Relaxed structures from a DFT study of an Al vacancy near the interface of pseudomorphic Al0.5Ga0.5N on GaN(0001)

They can include metastable forms and reference structures, such as a clean host or a free molecule. Learned potentials proposed many of the starting structures, and made any amorphous part.

A periodic cell (Al39Ga120N160, charge +1), relaxed in r2SCAN:
319
Lattice="12.7344 0 0 0 11.0283 0 0 0 25.6158" pbc="T T T"
N 0.001 1.841 0.728
N 3.183 1.839 0.68
N 6.37 1.841 0.727
N 9.548 1.84 0.682
N 1.591 4.595 0.681
N 4.779 4.598 0.726
N 7.957 4.596 0.682
N 11.144 4.598 0.728
N 3.187 7.354 0.726
N 6.367 7.353 0.68
N 9.552 7.355 0.729
N 12.732 7.352 0.683
N 1.594 10.112 0.729
N 4.776 10.11 0.679
N 7.961 10.113 0.726
N 11.14 10.111 0.683
Ga 4.77 0.917 1.339
Ga 11.136 0.918 1.341
Ga 3.178 3.674 1.339
Ga 9.544 3.675 1.341
Ga 1.587 6.431 1.339
Ga 7.953 6.432 1.341
Ga 6.362 9.188 1.34
Ga 12.728 9.189 1.34
Ga 1.596 0.924 1.351
Ga 7.964 0.923 1.353
Ga 0.004 3.681 1.352
Ga 6.372 3.68 1.353
Ga 4.782 6.438 1.352
Ga 11.147 6.438 1.354
Ga 3.19 9.194 1.35
Ga 9.555 9.195 1.354
N 1.584 0.918 3.308
N 4.766 0.914 3.301
N 7.954 0.917 3.311
N 11.13 0.916 3.304
N 3.173 3.673 3.301
N 6.361 3.674 3.31
N 9.54 3.672 3.304
N 12.725 3.675 3.31
N 1.582 6.43 3.302
N 4.771 6.431 3.309
N 7.95 6.429 3.304
N 11.135 6.431 3.312
N 3.179 9.188 3.308
N 6.36 9.185 3.303
N 9.544 9.188 3.313
N 12.723 9.187 3.302
Ga 3.176 1.835 3.937
Ga 6.358 1.833 3.937
Ga 9.542 1.837 3.944
Ga 12.723 1.835 3.937
Ga 1.582 4.592 3.939
Ga 4.766 4.592 3.936
Ga 7.951 4.593 3.942
Ga 11.131 4.592 3.94
Ga 3.176 7.348 3.935
Ga 6.362 7.348 3.943
Ga 9.541 7.348 3.942
Ga 12.726 7.35 3.941
Ga 1.583 10.105 3.933
Ga 4.77 10.105 3.939
Ga 7.95 10.106 3.941
Ga 11.134 10.108 3.943
N 3.168 1.829 5.898
N 6.352 1.828 5.9
N 9.533 1.836 5.908
N 12.714 1.832 5.901
N 1.572 4.587 5.9
N 4.758 4.588 5.899
N 7.941 4.587 5.904
N 11.12 4.589 5.906
N 3.171 7.342 5.898
N 6.357 7.342 5.906
N 9.533 7.343 5.908
N 12.717 7.345 5.903
N 1.576 10.101 5.895
N 4.764 10.098 5.901
N 7.945 10.102 5.907
N 11.124 10.105 5.906
Ga 1.572 0.911 6.524
Ga 4.759 0.908 6.526
Ga 7.943 0.913 6.538
Ga 11.122 0.914 6.537
Ga 3.164 3.668 6.526
Ga 6.348 3.666 6.526
Ga 9.529 3.672 6.542
Ga 12.711 3.67 6.532
Ga 1.576 6.426 6.526
Ga 4.763 6.424 6.534
Ga 7.944 6.42 6.542
Ga 11.125 6.426 6.539
Ga 3.168 9.181 6.525
Ga 6.354 9.178 6.535
Ga 9.535 9.18 6.539
Ga 12.718 9.185 6.529
N 1.561 0.908 8.486
N 4.751 0.9 8.488
N 7.938 0.912 8.509
N 11.108 0.915 8.503
N 3.154 3.664 8.488
N 6.334 3.658 8.49
N 9.511 3.675 8.513
N 12.696 3.67 8.499
N 1.572 6.425 8.487
N 4.763 6.418 8.504
N 7.941 6.405 8.513
N 11.118 6.423 8.509
N 3.163 9.176 8.488
N 6.354 9.167 8.501
N 9.529 9.172 8.508
N 12.71 9.185 8.49
Ga 3.156 1.822 9.107
Ga 6.334 1.826 9.122
Ga 9.524 1.843 9.142
Ga 12.706 1.829 9.122
Ga 1.561 4.587 9.112
Ga 4.747 4.574 9.12
Ga 7.907 4.568 9.146
Ga 11.105 4.586 9.14
Ga 3.165 7.338 9.117
Ga 6.36 7.331 9.139
Ga 9.524 7.333 9.143
Ga 12.717 7.348 9.116
Ga 1.571 10.098 9.116
Ga 4.758 10.088 9.114
Ga 7.938 10.098 9.127
Ga 11.121 10.103 9.125
N 3.151 1.815 11.063
N 6.319 1.81 11.088
N 12.698 1.831 11.086
N 9.514 1.872 11.123
N 7.852 4.539 11.139
N 1.546 4.587 11.071
N 4.726 4.565 11.086
N 11.076 4.588 11.12
N 3.171 7.328 11.08
N 6.382 7.31 11.12
N 9.51 7.32 11.124
N 12.721 7.353 11.075
N 1.574 10.093 11.078
N 4.766 10.07 11.073
N 7.938 10.101 11.093
N 11.115 10.111 11.089
Ga 1.558 0.905 11.699
Ga 4.727 0.876 11.699
Ga 7.926 0.915 11.703
Ga 11.103 0.927 11.724
Ga 3.123 3.648 11.698
Ga 12.691 3.67 11.709
Ga 1.573 6.422 11.71
Ga 4.762 6.406 11.698
Ga 11.139 6.438 11.715
Ga 3.166 9.167 11.702
Ga 6.357 9.158 11.72
Ga 9.528 9.179 11.713
Ga 12.713 9.191 11.716
Ga 6.26 3.614 11.814
Ga 9.462 3.713 11.766
Ga 7.949 6.347 11.765
N 4.699 0.847 13.662
N 1.583 0.927 13.653
N 7.931 0.99 13.657
N 11.039 0.968 13.694
N 3.101 3.624 13.66
N 12.723 3.706 13.665
N 1.57 6.412 13.678
N 4.847 6.367 13.651
N 11.22 6.492 13.664
N 6.363 9.093 13.69
N 3.218 9.171 13.656
N 9.563 9.211 13.668
N 12.69 9.2 13.683
N 9.379 3.893 13.827
N 8.064 6.195 13.825
Al 3.149 1.809 14.245
Ga 6.271 1.904 14.19
Ga 4.796 4.473 14.187
Ga 12.709 1.85 14.281
Al 9.464 1.901 14.294
Al 1.577 4.595 14.259
N 8.117 4.694 14.34
Ga 11.163 4.676 14.314
Ga 3.208 7.313 14.27
Al 6.389 7.254 14.29
Al 0.035 7.385 14.268
Ga 9.626 7.361 14.313
Ga 1.596 10.103 14.273
Al 4.783 10.063 14.256
Ga 7.941 10.122 14.278
Al 11.125 10.145 14.263
N 8.046 4.649 15.898
N 3.158 1.819 16.138
N 4.763 10.09 16.146
N 0.04 1.87 16.233
N 6.406 1.887 16.156
N 9.521 1.852 16.163
N 1.586 4.585 16.151
N 4.843 4.604 16.154
N 6.366 7.328 16.159
N 0.002 7.357 16.16
N 3.244 7.367 16.221
N 1.641 10.133 16.228
N 7.999 10.146 16.226
N 11.124 10.12 16.154
N 11.225 4.651 16.252
N 9.636 7.41 16.25
Al 6.407 3.698 16.685
Al 1.607 0.927 16.795
Ga 4.777 0.924 16.774
Al 7.963 0.944 16.776
Ga 11.147 0.936 16.806
Al 0.042 3.69 16.808
Ga 3.203 3.669 16.776
Ga 9.61 3.703 16.765
Ga 1.611 6.437 16.805
Al 4.803 6.428 16.773
Ga 8.01 6.477 16.764
Al 11.195 6.47 16.824
Ga 0.009 9.208 16.807
Al 3.206 9.195 16.792
Ga 6.374 9.194 16.799
Al 9.577 9.231 16.806
N 6.458 3.728 18.591
N 4.768 0.917 18.731
N 1.644 0.95 18.684
N 8.003 0.956 18.664
N 0.06 3.708 18.694
N 3.184 3.669 18.734
N 9.534 3.684 18.716
N 7.956 6.417 18.714
N 4.832 6.455 18.663
N 11.205 6.473 18.703
N 3.238 9.219 18.682
N 6.354 9.178 18.749
N 9.6 9.231 18.691
N 11.123 0.918 18.757
N 1.582 6.426 18.758
N 12.718 9.189 18.761
Al 3.2 1.846 19.318
Ga 0.026 1.853 19.336
Ga 6.395 1.87 19.3
Al 9.556 1.853 19.313
Al 1.616 4.604 19.328
Ga 4.819 4.606 19.301
Al 7.981 4.609 19.315
Ga 11.175 4.616 19.33
Al 0.022 7.367 19.341
Ga 3.216 7.364 19.327
Al 6.382 7.354 19.309
Ga 9.581 7.374 19.329
Ga 1.619 10.125 19.333
Al 4.79 10.119 19.321
Ga 7.978 10.132 19.328
Al 11.154 10.124 19.337
N 3.163 1.827 21.209
N 9.525 1.834 21.204
N 1.576 4.583 21.217
N 7.937 4.585 21.201
N 6.35 7.337 21.201
N 12.716 7.343 21.226
N 4.755 10.1 21.21
N 11.12 10.1 21.223
N 0.045 1.865 21.291
N 6.412 1.876 21.262
N 4.831 4.618 21.263
N 11.186 4.622 21.285
N 3.235 7.378 21.284
N 9.593 7.381 21.284
N 1.639 10.136 21.29
N 8.001 10.142 21.284
Al 1.611 0.931 21.863
Ga 4.782 0.926 21.854
Al 7.974 0.937 21.854
Ga 11.143 0.927 21.862
Al 0.02 3.688 21.862
Ga 3.195 3.679 21.856
Al 6.388 3.689 21.858
Ga 9.554 3.681 21.862
Ga 1.601 6.436 21.865
Al 4.798 6.441 21.853
Ga 7.963 6.437 21.861
Al 11.161 6.446 21.863
Ga 0.005 9.197 21.868
Al 3.204 9.202 21.861
Ga 6.371 9.193 21.856
Al 9.566 9.205 21.863
N 8.001 0.948 23.749
N 4.822 6.457 23.748
N 1.636 0.947 23.756
N 4.751 0.906 23.812
N 11.113 0.907 23.819
N 0.044 3.704 23.756
N 3.16 3.663 23.814
N 6.412 3.703 23.751
N 9.523 3.663 23.817
N 1.567 6.419 23.821
N 7.932 6.418 23.816
N 11.185 6.46 23.756
N 3.228 9.216 23.755
N 6.34 9.174 23.814
N 9.592 9.217 23.756
N 12.707 9.178 23.824
Ga 0.011 1.847 24.391
Al 3.189 1.842 24.396
Ga 6.379 1.847 24.39
Al 9.552 1.843 24.399
Al 1.597 4.598 24.398
Ga 4.789 4.603 24.39
Al 7.963 4.599 24.4
Ga 11.155 4.604 24.392
Al 0.004 7.356 24.399
Ga 3.199 7.36 24.389
Al 6.371 7.355 24.397
Ga 9.562 7.361 24.392
Ga 1.605 10.118 24.392
Al 4.78 10.113 24.395
Ga 7.969 10.119 24.388
Al 11.145 10.114 24.4

A periodic cell (Al39Ga120N160, charge +1, net moment 2 μB), relaxed in r2SCAN:
319
Lattice="12.7344 0 0 0 11.0283 0 0 0 25.6158" pbc="T T T"
N 0.003 1.839 0.728
N 3.183 1.837 0.683
N 6.37 1.839 0.727
N 9.55 1.837 0.682
N 1.591 4.594 0.683
N 4.778 4.596 0.727
N 7.958 4.594 0.681
N 11.145 4.596 0.727
N -0.001 7.351 0.683
N 3.186 7.353 0.728
N 6.367 7.351 0.682
N 9.553 7.353 0.727
N 1.594 10.11 0.728
N 4.775 10.108 0.683
N 7.962 10.11 0.727
N 11.142 10.108 0.683
Ga 1.599 0.922 1.346
Ga 4.772 0.916 1.334
Ga 7.966 0.922 1.345
Ga 11.139 0.916 1.333
Ga 0.007 3.679 1.346
Ga 3.181 3.673 1.334
Ga 6.375 3.679 1.345
Ga 9.547 3.673 1.333
Ga 1.589 6.43 1.334
Ga 4.783 6.436 1.346
Ga 7.956 6.429 1.333
Ga 11.15 6.436 1.345
Ga 3.191 9.193 1.346
Ga 6.364 9.187 1.333
Ga 9.558 9.193 1.345
Ga 12.731 9.187 1.334
N 1.593 0.92 3.302
N 4.773 0.918 3.295
N 7.96 0.921 3.302
N 11.14 0.918 3.295
N 0.002 3.678 3.302
N 3.182 3.675 3.295
N 6.369 3.678 3.302
N 9.548 3.675 3.294
N 1.59 6.432 3.295
N 4.777 6.435 3.302
N 7.957 6.432 3.294
N 11.144 6.435 3.302
N 3.185 9.192 3.302
N 6.365 9.189 3.294
N 9.552 9.192 3.301
N 12.732 9.19 3.295
Ga 3.182 1.839 3.936
Ga 6.364 1.838 3.932
Ga 9.55 1.839 3.935
Ga 12.731 1.838 3.932
Ga 1.591 4.596 3.935
Ga 4.772 4.595 3.932
Ga 7.958 4.596 3.935
Ga 11.14 4.595 3.931
Ga -0.001 7.354 3.935
Ga 3.18 7.352 3.931
Ga 6.366 7.353 3.935
Ga 9.547 7.352 3.931
Ga 1.589 10.109 3.933
Ga 4.774 10.11 3.935
Ga 7.956 10.109 3.93
Ga 11.142 10.11 3.935
N 0.001 1.838 5.887
N 3.184 1.839 5.889
N 6.367 1.838 5.887
N 9.552 1.838 5.889
N 1.593 4.596 5.889
N 4.776 4.595 5.887
N 7.96 4.595 5.889
N 11.143 4.595 5.887
N 0.002 7.353 5.888
N 3.184 7.353 5.886
N 6.369 7.353 5.889
N 9.551 7.353 5.886
N 1.592 10.11 5.888
N 4.776 10.11 5.889
N 7.959 10.109 5.885
N 11.144 10.11 5.889
Ga 1.594 0.919 6.53
Ga 4.778 0.919 6.528
Ga 7.961 0.918 6.526
Ga 11.146 0.919 6.527
Ga 0.003 3.676 6.527
Ga 3.186 3.676 6.528
Ga 6.37 3.676 6.528
Ga 9.554 3.676 6.527
Ga 1.595 6.434 6.528
Ga 4.777 6.434 6.525
Ga 7.962 6.433 6.527
Ga 11.146 6.434 6.524
Ga 0.003 9.191 6.528
Ga 3.186 9.19 6.529
Ga 6.37 9.191 6.527
Ga 9.553 9.191 6.526
N 1.592 0.921 8.483
N 4.774 0.92 8.479
N 7.959 0.917 8.477
N 11.144 0.919 8.477
N 0.002 3.676 8.479
N 3.184 3.677 8.478
N 6.368 3.677 8.482
N 9.551 3.676 8.479
N 1.592 6.434 8.479
N 4.773 6.435 8.476
N 7.959 6.434 8.478
N 11.145 6.435 8.475
N 0.001 9.192 8.479
N 3.183 9.191 8.482
N 6.367 9.192 8.477
N 9.55 9.192 8.479
Ga 3.184 1.84 9.123
Ga 6.366 1.835 9.119
Ga 9.55 1.836 9.116
Ga 12.732 1.839 9.124
Ga 1.592 4.597 9.12
Ga 4.772 4.597 9.119
Ga 7.96 4.597 9.117
Ga 11.143 4.597 9.117
Ga 0.001 7.354 9.12
Ga 3.181 7.353 9.123
Ga 6.364 7.354 9.115
Ga 9.552 7.354 9.116
Ga 1.589 10.111 9.124
Ga 4.775 10.111 9.121
Ga 7.957 10.108 9.124
Ga 11.143 10.111 9.12
N 3.188 1.842 11.073
N 6.369 1.834 11.069
N 9.55 1.834 11.06
N 12.731 1.839 11.078
N 1.595 4.598 11.069
N 4.773 4.599 11.068
N 7.965 4.598 11.077
N 11.144 4.599 11.064
N 0.004 7.356 11.069
N 3.181 7.353 11.076
N 6.364 7.353 11.06
N 9.555 7.351 11.064
N 1.589 10.111 11.077
N 4.777 10.112 11.07
N 7.956 10.104 11.078
N 11.145 10.111 11.069
Ga 1.594 0.923 11.711
Ga 4.777 0.92 11.722
Ga 7.962 0.918 11.709
Ga 11.139 0.918 11.721
Ga 0.001 3.68 11.71
Ga 3.185 3.679 11.722
Ga 6.379 3.682 11.698
Ga 9.549 3.677 11.711
Ga 1.591 6.433 11.719
Ga 4.778 6.435 11.708
Ga 7.96 6.429 11.71
Ga 11.146 6.435 11.705
Ga -0.001 9.191 11.72
Ga 3.185 9.193 11.709
Ga 6.364 9.186 11.721
Ga 9.555 9.188 11.71
N 9.743 3.529 13.612
N 6.193 3.575 13.599
N 7.928 6.674 13.611
N 1.623 0.94 13.661
N 4.733 0.891 13.684
N 7.99 0.923 13.661
N 11.126 0.883 13.684
N 0.047 3.696 13.658
N 3.139 3.662 13.684
N 1.56 6.417 13.683
N 4.794 6.458 13.661
N 11.184 6.457 13.657
N 3.208 9.209 13.66
N 6.319 9.188 13.684
N 9.594 9.221 13.659
N 12.71 9.17 13.683
Ga 0.001 1.843 14.279
Al 3.183 1.843 14.268
Ga 6.376 1.803 14.3
Al 9.551 1.792 14.287
Al 1.591 4.601 14.272
Ga 4.753 4.621 14.301
Ga 11.165 4.615 14.293
Al 0.006 7.355 14.27
Ga 3.174 7.358 14.284
Al 6.327 7.372 14.288
Ga 9.581 7.361 14.293
Ga 1.591 10.115 14.282
Al 4.761 10.111 14.272
Ga 7.959 10.095 14.281
Al 11.155 10.103 14.272
N 3.147 1.82 16.164
N 6.391 1.839 16.246
N 9.518 1.804 16.171
N 0.029 1.856 16.238
N 1.556 4.578 16.165
N 4.79 4.615 16.247
N 11.181 4.616 16.242
N 6.321 7.338 16.172
N 12.701 7.333 16.165
N 3.209 7.369 16.241
N 9.588 7.375 16.242
N 1.619 10.127 16.239
N 4.735 10.088 16.166
N 7.987 10.122 16.24
N 11.113 10.088 16.166
N 7.923 4.574 16.376
Al 1.594 0.921 16.805
Ga 4.757 0.908 16.814
Al 7.961 0.916 16.814
Ga 11.14 0.909 16.814
Al 0.007 3.678 16.808
Ga 3.165 3.67 16.814
Al 6.336 3.658 16.8
Ga 9.564 3.658 16.791
Ga 1.581 6.429 16.814
Al 4.773 6.436 16.816
Al 11.148 6.436 16.812
Ga 7.951 6.453 16.792
Al 3.183 9.191 16.809
Ga 6.354 9.191 16.815
Al 9.557 9.196 16.808
Ga 12.728 9.184 16.813
N 1.625 0.938 18.699
N 7.992 0.936 18.705
N 0.035 3.695 18.701
N 6.388 3.688 18.702
N 4.806 6.453 18.706
N 11.178 6.453 18.703
N 3.215 9.209 18.702
N 9.585 9.212 18.701
N 4.738 0.898 18.772
N 11.112 0.897 18.771
N 3.147 3.656 18.772
N 9.526 3.651 18.768
N 1.558 6.414 18.772
N 7.925 6.424 18.768
N 6.332 9.174 18.772
N 12.702 9.17 18.771
Ga 0.007 1.842 19.339
Al 3.176 1.834 19.339
Ga 6.371 1.836 19.34
Al 9.547 1.832 19.337
Al 1.585 4.592 19.34
Ga 4.776 4.599 19.341
Al 7.953 4.591 19.315
Ga 11.15 4.598 19.338
Al 12.729 7.349 19.34
Ga 3.187 7.357 19.342
Al 6.36 7.351 19.338
Ga 9.558 7.357 19.338
Ga 1.597 10.114 19.339
Al 4.767 10.105 19.34
Ga 7.965 10.111 19.341
Al 11.138 10.105 19.339
N 3.147 1.817 21.232
N 9.515 1.816 21.23
N 1.555 4.574 21.233
N 7.922 4.573 21.218
N 6.33 7.331 21.231
N 12.698 7.331 21.233
N 4.738 10.088 21.233
N 11.107 10.088 21.232
N 0.031 1.855 21.302
N 6.397 1.854 21.302
N 4.804 4.612 21.302
N 11.173 4.612 21.301
N 3.213 7.37 21.303
N 9.582 7.37 21.301
N 1.622 10.127 21.302
N 7.989 10.126 21.303
Al 1.595 0.921 21.868
Ga 4.765 0.913 21.866
Al 7.963 0.92 21.866
Ga 11.133 0.913 21.865
Al 0.003 3.678 21.867
Ga 3.173 3.67 21.866
Al 6.372 3.679 21.862
Ga 9.539 3.671 21.859
Ga 1.582 6.427 21.867
Al 4.778 6.435 21.867
Ga 7.949 6.425 21.86
Al 11.146 6.435 21.866
Al 3.186 9.192 21.868
Ga 6.357 9.184 21.866
Al 9.554 9.191 21.867
Ga 12.725 9.185 21.866
N 1.627 0.939 23.765
N 4.74 0.899 23.828
N 7.994 0.939 23.764
N 11.108 0.899 23.827
N 0.035 3.696 23.765
N 3.149 3.656 23.828
N 6.403 3.697 23.761
N 9.515 3.656 23.824
N 1.557 6.413 23.829
N 7.924 6.412 23.824
N 4.811 6.454 23.764
N 11.178 6.453 23.764
N 3.219 9.211 23.765
N 6.332 9.17 23.828
N 9.586 9.21 23.765
N 12.7 9.17 23.828
Ga 0.004 1.84 24.387
Al 3.18 1.836 24.396
Ga 6.372 1.841 24.385
Al 9.548 1.837 24.394
Al 1.589 4.593 24.396
Ga 4.78 4.597 24.385
Al 7.956 4.593 24.394
Ga 11.146 4.597 24.385
Al 6.365 7.35 24.394
Ga 3.188 7.354 24.387
Ga 9.554 7.354 24.385
Al 12.731 7.35 24.396
Ga 1.596 10.112 24.387
Al 4.772 10.107 24.396
Ga 7.963 10.111 24.386
Al 11.139 10.107 24.395

A periodic cell (Al39Ga120N160, charge +1, net moment 2 μB), relaxed in r2SCAN:
319
Lattice="12.7344 0 0 0 11.0283 0 0 0 25.6158" pbc="T T T"
N 0.004 1.84 0.729
N 3.186 1.838 0.683
N 6.372 1.84 0.727
N 9.551 1.838 0.682
N 1.593 4.594 0.683
N 4.781 4.597 0.727
N 7.96 4.594 0.682
N 11.146 4.596 0.727
N 0 7.351 0.682
N 3.189 7.353 0.726
N 6.369 7.351 0.68
N 9.554 7.353 0.727
N 1.596 10.111 0.729
N 4.778 10.109 0.679
N 7.963 10.111 0.725
N 11.142 10.108 0.683
Ga 4.773 0.917 1.339
Ga 11.138 0.917 1.34
Ga 3.181 3.674 1.339
Ga 9.547 3.674 1.34
Ga 1.588 6.431 1.338
Ga 7.956 6.43 1.34
Ga 3.192 9.194 1.349
Ga 6.364 9.188 1.337
Ga 12.73 9.187 1.339
Ga 1.599 0.923 1.351
Ga 7.966 0.923 1.351
Ga 0.006 3.68 1.352
Ga 6.375 3.68 1.352
Ga 4.783 6.437 1.351
Ga 11.149 6.437 1.352
Ga 9.557 9.194 1.352
N 1.586 0.926 3.308
N 4.769 0.924 3.3
N 7.955 0.926 3.308
N 11.133 0.924 3.301
N 3.175 3.681 3.301
N 6.363 3.682 3.309
N 9.542 3.68 3.301
N 12.728 3.682 3.308
N 1.583 6.437 3.299
N 4.772 6.439 3.307
N 7.952 6.436 3.3
N 11.138 6.438 3.308
N 3.18 9.196 3.304
N 6.361 9.194 3.298
N 9.547 9.196 3.308
N 12.725 9.194 3.299
Ga 3.177 1.843 3.936
Ga 6.361 1.843 3.936
Ga 9.545 1.845 3.941
Ga 12.725 1.844 3.936
Ga 1.583 4.601 3.937
Ga 4.768 4.599 3.934
Ga 7.954 4.601 3.939
Ga 11.133 4.599 3.936
Ga 3.175 7.357 3.93
Ga 6.363 7.358 3.936
Ga 9.544 7.357 3.935
Ga 12.727 7.358 3.937
Ga 1.584 10.114 3.931
Ga 4.77 10.115 3.934
Ga 7.953 10.115 3.933
Ga 11.137 10.117 3.938
N 3.169 1.847 5.897
N 6.356 1.848 5.902
N 12.717 1.849 5.9
N 9.537 1.851 5.904
N 1.572 4.603 5.899
N 4.76 4.602 5.898
N 7.945 4.604 5.901
N 11.123 4.603 5.899
N 3.168 7.361 5.89
N 6.356 7.362 5.895
N 9.538 7.36 5.897
N 12.718 7.361 5.897
N 1.577 10.118 5.892
N 4.762 10.119 5.893
N 7.947 10.122 5.895
N 11.129 10.123 5.898
Ga 1.573 0.928 6.523
Ga 4.761 0.928 6.521
Ga 7.949 0.929 6.532
Ga 11.126 0.931 6.534
Ga 3.163 3.685 6.521
Ga 6.353 3.687 6.527
Ga 9.534 3.688 6.537
Ga 12.712 3.687 6.534
Ga 1.575 6.444 6.524
Ga 4.76 6.445 6.518
Ga 7.946 6.443 6.528
Ga 11.127 6.439 6.532
Ga 3.168 9.2 6.52
Ga 6.355 9.202 6.521
Ga 9.538 9.2 6.525
Ga 12.719 9.2 6.524
N 1.566 0.932 8.486
N 4.755 0.933 8.486
N 7.944 0.937 8.504
N 11.114 0.94 8.499
N 3.151 3.688 8.486
N 6.344 3.692 8.504
N 9.518 3.695 8.506
N 12.696 3.692 8.503
N 1.569 6.446 8.483
N 4.752 6.448 8.48
N 7.94 6.445 8.49
N 11.122 6.436 8.496
N 3.163 9.204 8.481
N 6.35 9.207 8.477
N 9.533 9.205 8.484
N 12.712 9.203 8.484
Ga 3.158 1.848 9.107
Ga 6.345 1.846 9.103
Ga 9.531 1.865 9.143
Ga 12.71 1.852 9.124
Ga 1.557 4.612 9.114
Ga 4.738 4.614 9.089
Ga 7.935 4.62 9.13
Ga 11.103 4.606 9.149
Ga 3.157 7.367 9.108
Ga 6.348 7.371 9.109
Ga 9.533 7.368 9.121
Ga 12.711 7.366 9.115
Ga 1.569 10.121 9.113
Ga 4.757 10.119 9.107
Ga 7.941 10.117 9.117
Ga 11.123 10.125 9.116
N 3.158 1.852 11.068
N 6.34 1.85 11.099
N 9.523 1.888 11.125
N 12.707 1.857 11.088
N 1.545 4.611 11.076
N 4.719 4.614 11.077
N 7.897 4.625 11.13
N 11.065 4.596 11.138
N 3.152 7.365 11.071
N 6.337 7.376 11.05
N 9.536 7.37 11.065
N 12.711 7.367 11.074
N 1.568 10.123 11.074
N 4.755 10.127 11.065
N 7.937 10.123 11.079
N 11.126 10.138 11.073
Ga 6.307 3.697 11.609
Ga 1.565 0.931 11.702
Ga 4.737 0.923 11.701
Ga 7.947 0.923 11.703
Ga 11.12 0.939 11.723
Ga 3.126 3.682 11.695
Ga 12.687 3.692 11.719
Ga 1.563 6.45 11.71
Ga 4.758 6.469 11.679
Ga 11.114 6.457 11.714
Ga 3.163 9.206 11.692
Ga 6.343 9.201 11.712
Ga 9.539 9.204 11.706
Ga 12.711 9.205 11.709
Ga 9.452 3.718 11.797
Ga 7.932 6.489 11.779
N 4.805 6.453 13.634
N 7.93 6.658 13.636
N 3.203 9.218 13.65
N 4.723 0.923 13.672
N 11.107 0.934 13.692
N 1.609 0.952 13.658
N 7.978 0.95 13.657
N 3.111 3.664 13.665
N 12.712 3.716 13.677
N 1.552 6.427 13.679
N 11.174 6.477 13.666
N 6.296 9.221 13.675
N 12.703 9.19 13.678
N 9.604 9.274 13.652
N 9.402 3.688 13.917
Ga 4.689 4.636 14.245
Al 6.385 7.376 14.233
Ga 9.534 7.386 14.244
Al 3.163 1.848 14.261
Ga 6.365 1.764 14.284
Al 9.54 1.782 14.322
Ga 12.728 1.858 14.29
Al 1.554 4.615 14.264
Ga 11.128 4.666 14.34
Ga 3.172 7.366 14.267
Al 12.732 7.374 14.264
Ga 1.585 10.121 14.275
Al 4.755 10.116 14.262
Ga 7.951 10.082 14.263
Al 11.154 10.131 14.266
N 8.118 4.009 14.544
N 8.082 4.395 15.932
N 6.352 7.316 16.135
N 3.165 1.815 16.151
N 6.411 1.829 16.205
N 9.554 1.764 16.194
N 0.05 1.852 16.244
N 1.591 4.573 16.155
N 4.86 4.593 16.172
N 12.728 7.331 16.159
N 3.236 7.359 16.221
N 9.623 7.368 16.216
N 1.639 10.123 16.232
N 4.752 10.083 16.155
N 8.001 10.11 16.223
N 11.136 10.079 16.16
N 11.227 4.615 16.273
Al 6.409 3.639 16.73
Ga 7.999 6.424 16.672
Al 1.613 0.913 16.805
Ga 4.766 0.897 16.806
Al 7.989 0.889 16.811
Ga 11.177 0.881 16.829
Ga 9.662 3.605 16.83
Al 0.051 3.671 16.818
Ga 3.199 3.658 16.797
Ga 1.605 6.427 16.808
Al 4.808 6.432 16.776
Al 11.178 6.444 16.813
Ga 0.014 9.178 16.811
Al 3.201 9.183 16.799
Ga 6.374 9.172 16.795
Al 9.577 9.185 16.793
N 6.449 3.692 18.619
N 1.651 0.931 18.693
N 8.01 0.925 18.691
N 0.068 3.686 18.703
N 3.186 3.651 18.746
N 4.829 6.434 18.663
N 7.952 6.37 18.664
N 11.204 6.448 18.698
N 3.239 9.2 18.688
N 6.354 9.154 18.748
N 9.603 9.199 18.685
N 4.767 0.893 18.753
N 11.137 0.886 18.776
N 9.55 3.641 18.757
N 1.583 6.407 18.761
N 12.724 9.163 18.765
Ga 0.033 1.831 19.348
Al 3.201 1.827 19.333
Ga 6.399 1.838 19.323
Al 9.568 1.814 19.34
Al 1.618 4.587 19.337
Ga 4.82 4.589 19.314
Al 7.985 4.58 19.314
Ga 11.185 4.596 19.342
Al 0.02 7.344 19.341
Ga 3.216 7.346 19.331
Al 6.391 7.323 19.293
Ga 9.571 7.337 19.309
Ga 1.621 10.105 19.34
Al 4.792 10.092 19.329
Ga 7.983 10.095 19.334
Al 11.157 10.09 19.341
N 3.167 1.811 21.22
N 9.531 1.808 21.224
N 1.579 4.567 21.224
N 7.941 4.566 21.201
N 6.356 7.316 21.19
N 12.718 7.324 21.227
N 4.758 10.081 21.217
N 11.122 10.077 21.228
N 0.049 1.848 21.301
N 6.416 1.855 21.278
N 4.833 4.602 21.271
N 11.192 4.605 21.294
N 3.237 7.362 21.287
N 9.591 7.358 21.272
N 1.641 10.12 21.295
N 8.004 10.119 21.288
Al 1.614 0.915 21.871
Ga 4.785 0.907 21.862
Al 7.977 0.914 21.864
Ga 11.149 0.904 21.87
Al 0.024 3.672 21.87
Ga 3.198 3.665 21.864
Al 6.392 3.673 21.862
Ga 9.558 3.663 21.864
Ga 1.603 6.422 21.868
Al 4.803 6.427 21.853
Ga 7.966 6.418 21.859
Al 11.16 6.43 21.862
Ga 0.008 9.178 21.871
Al 3.206 9.185 21.865
Ga 6.374 9.17 21.855
Al 9.568 9.181 21.862
N 4.825 6.449 23.748
N 1.64 0.937 23.762
N 4.753 0.896 23.818
N 8.003 0.935 23.756
N 11.117 0.895 23.824
N 0.047 3.694 23.761
N 3.163 3.654 23.819
N 6.415 3.693 23.753
N 9.525 3.653 23.819
N 1.569 6.41 23.823
N 7.934 6.408 23.815
N 11.186 6.451 23.756
N 3.231 9.207 23.757
N 6.343 9.162 23.814
N 9.595 9.204 23.755
N 12.71 9.168 23.825
Ga 0.015 1.838 24.395
Al 3.192 1.834 24.4
Ga 6.382 1.838 24.392
Al 9.556 1.833 24.4
Al 1.6 4.59 24.401
Ga 4.793 4.596 24.391
Al 7.966 4.59 24.4
Ga 11.157 4.596 24.392
Al 0.006 7.347 24.4
Al 6.374 7.345 24.397
Ga 3.201 7.351 24.39
Ga 9.564 7.351 24.392
Ga 1.607 10.109 24.394
Al 4.783 10.103 24.396
Ga 7.972 10.107 24.389
Al 11.147 10.103 24.401
